Computed values

Compound; Symmetry; System; Method; Density of states N(E) averaged over approximately EF ± 0.2 eV [states/eV per atom]
LiGaTe2 (lithium gallium telluride); I4/mcm, No. 140; -; vdW-DF-cx; 0.094
YPd6Sb; P4/mmm, No. 123; uniaxial strain ∥ [001]: +2.4%; HSE06; 0.341